With r2SCAN meta-GGA, we obtain for ZrO₂:(La,Nb) in the polar Pca2₁ phase, on 6.25% and 6.25% of cation sites respectively (epitaxially strained to the (001) plane of the polar phase at -2% biaxial strain, in its own lowest-energy orientation, single Zr₂₈La₂Nb₂O₆₄ SQS) (remark: not checked against measurements) a shortest pseudocubic lattice parameter of 5.006 angstrom, an intermediate pseudo-cubic cell parameter of 5.206 angstrom and a maximum pseudocubic lattice parameter of 5.332 angstrom.
Calculations on the reaction Ir(Me-amd)(CO)2* → Ir(CO)2* + Me-amd* on Ir(111) precovered with 11.2 Al per nm² (1.61 nm² cell, Me-amd: N,N'-dimethylacetamidinate) with optB88-vdW//rev-vdW-DF2 (remark: the same calculation in rev-vdW-DF2 missed its lab check on clean surfaces' barriers; the surface itself rearranges; the search may have missed a lower arrangement of the layer; it binds differently on the clean surface) yield a transition-state destabilisation relative to the clean surface, both energies referenced to the gas (positive = less stable) of -1.03 eV.
Calculations on aniline adsorbed on diamond(111), with one H on each top C atom (coverage 1.14 per nm², intact) with r2SCAN+rVV10 (remark: not checked against measurements) yield an electronic adsorption energy ΔE_ads, exothermic negative of -0.54 eV.
With ωB97X-D3(BJ), we obtain for gaseous LaEt2(OH)⁻ (doublet, anion of: diethyl(hydroxo)lanthanum) a distance from the La centre to the nearest ligand C atom of 2.540 angstrom, a maximum La–C distance (central atom to ligand) of 2.551 angstrom, a La–O interatomic distance of 2.208 angstrom, a bond angle ∠(C–La–C) of 104 °, a narrowest C–La–O angle of 105 ° and a ∠(C–La–O)_max of 113 °.
With r2SCAN with HSE06 band edges, we obtain for Cu on Mg's site in MgZnO2 (space group Pmc21) (an ordered alloy) (remark: this method missed its lab check) a most positive thermodynamically stable charge state of 1 e and a lowest stable charge state of -1 e.
Calculations on a missing nitrogen atom near the interface of Al₀.₅Ga₀.₅N coherently grown on GaN(0001) (3.5 Å into the Al₀.₅Ga₀.₅N from interface 1, the Ga-face (0001) of GaN against Al₀.₅Ga₀.₅N, site bonded to 2 Al + 2 Ga) with HSE06 hybrid DFT (remark: one site in one model; a metastable level; this method missed its lab check) yield a vertical charge transition level above the GaN VBM (charge +2 → +1) of 1.58 eV, a Franck-Condon shift in the final state of the +2 → +1 charge transition of 1.05 eV and a configuration-coordinate difference ΔQ between the +2 and +1 charge states of 3.3 amu^½ Å.
With DLPNO-CCSD(T)/CBS//B3LYP-D4 plus ωB97M-V/SMD solvation with no outer waters and a literature proton hydration energy, we obtain for the aqueous equilibrium [Hf(HPO4)(H2O)6]²⁺ ⇌ [Hf(HPO4)(OH)(H2O)4]⁺ + H2O + H⁺ (ligand, in any protonation state: phosphate) (remark: the same calculation in ωB97M-V/SMD missed its lab check; the method's mean absolute error on like measurements is 4.4 log units) a pKa (25 °C) of -4.9.
With HISS, we obtain for S on O's site near the interface of amorphous HfO2 on monolayer MoS2 (5.5 Å into the amorphous HfO2 from interface 2, at a site bonded to 3 Hf) (remark: one site in one model; a metastable level in HSE06; not converged with the cell's size; its depth differs with its charge; the same calculation in HSE06 missed its lab check) a +4/+3 transition energy above the valence-band top of single-layer MoS₂ of 2.09 eV and a +3/+2 transition energy above the valence-band top of single-layer MoS₂ of 0.85 eV.
With G0W0@ωB97X-D3(BJ)//ωB97X-D3(BJ), we obtain for gaseous NtBu (name: tert-butylnitrene) (remark: not checked against measurements) an IE of occupied level 1, numbered from the top with degenerate levels merged of 10.5 eV, an IE of occupied level 2, numbered from the top with degenerate levels merged of 11.4 eV, an IE of occupied level 3, numbered from the top with degenerate levels merged of 12.4 eV, an IE of occupied level 4, numbered from the top with degenerate levels merged of 12.4 eV, an IE of occupied level 5, numbered from the top with degenerate levels merged of 13.0 eV and an IE of occupied level 6, numbered from the top with degenerate levels merged of 13.6 eV.
With GGA-PBEsol, we obtain for a 2-atom Mn nanocluster on β-Si₃N₄(101̄0) whose surface holds 4.5 NH₂ and 4.5 NH per nm² (best structure from the search, no reaction with the substrate) (remark: the same calculation in r2SCAN+rVV10 missed its lab check) an energy per atom to break the cluster up completely into isolated adatoms on the surface of 0.51 eV, a single-atom removal energy, referenced to an isolated adatom on the surface of 1.02 eV and a per-atom atomisation energy of the adsorbed cluster into gas-phase atoms, leaving the clean slab of 1.19 eV.
With ωB97M-V/SMD//B3LYP-D4, we obtain for the Sc₂O₃ model cluster ScF₂(H₂O)-OSc(OH)₂(H₂O) at the first transition state of its scandium–oxygen bond cleavage by HF in aqueous medium (3 further explicit waters, etchant at 1 mol/L, a path on which the metal first binds the new group; at this point: Sc-F forms) a Wiberg bond index (WBI) for the incipient Sc–F bond of 0.10.
Calculations on the reaction Ca-O + HF → Ca-F + H-O of one molecule with one Ca-O bond in CaMgSi₂O₆ with an amorphous structure (one 2.36 Å bond picked as representative, attacked Ca with 6 O and leaving O with 1 Si + 1 Mg + 1 Ca at 104°/129° to the bond) with r2SCAN+rVV10 (remark: a learned potential made the glass; other bonds change too) yield a zero-point energy correction to the pre-reaction complex energy (relative to the free gas and the empty glass) of 0.05 eV.
With PBEsol on HSE06 geometries, we obtain for vanadium at the Si position in 3C-CSi (3C polytype, charge 0, spin 1/2, about D2d symmetry, nucleus: Si with 4 C at 1.87 to 1.89 Å, 3.1 Å from the atom with the most spin, mean of 8 alike) (remark: not a gapped ground state in this method; the isotropic part lacks core polarization) an isotropic hyperfine interaction with the ²⁹Si nucleus of -20.9 MHz and an axial spin-dipolar term b of the ²⁹Si A-tensor (A∥ = a_iso + 2b) of -1.05 MHz.
Calculations on an O atom (neighbours Ga at 1.83 Å (which has 4 O), Ga at 1.85 Å (4 O), In at 2.53 Å (6 O); 2.79 Å from the defect) at an O vacancy (charge +2; the missing O was bonded to 1 In and 3 Ga; nearest metals Ga at 1.8 Å, Ga at 2.3 Å, In at 2.8 Å, Ga at 3.2 Å and Ga at 3.5 Å) in a-InGaO (In:Ga = 1:2) with LAK ΔSCF on r2SCAN geometries (remark: not checked against measurements; a learned potential made the glass; without the cell's charged background, about 0.2 eV higher per unit of positive charge) yield an O 1s core-level binding energy shift relative to the O average in the defect-free film of -0.19 eV.
Calculations on a C atom (in C9H21O3Ti; bonded to H, O and 2 C; one of 3 alike) of the adsorbed product of the step O-H* + Ti(OiPr)4 → O-Ti(OiPr)3* + iPrOH on hydroxylated monoclinic HfO2(001), with 7.6 bridging OH per nm² (coverage 0.95 per nm²) with r2SCAN on r2SCAN+rVV10 geometries (remark: the product may have lower forms) yield a C Bader charge (ground state) of 0.60 e, a Bader charge on core-ionised C, counting the hole's positive charge of -0.51 e, a Bader electron gain ΔN of the adsorbate in response to core ionization (overestimates the transferred charge) of 0.16 and a CLS_max − CLS_min for C 1s over like atoms (initial state) of 0.27 eV.
With rev-vdW-DF2, we obtain for SiH₃CH₃ on the Si-terminated (112) surface of tetragonal MoSi₂ bearing 6.5 CH₃ species per nm² (slab cell with a surface area of 1.24 nm²) (remark: this method missed its lab check on clean surfaces; the surface itself rearranges; the layer rearranges into a lower form than its reference; may include a further rebuilding of the surface) an adsorbate binding energy (negative = attractive) of -0.24 eV and an adsorption energy difference from the bare surface (positive if weaker) of 0.08 eV.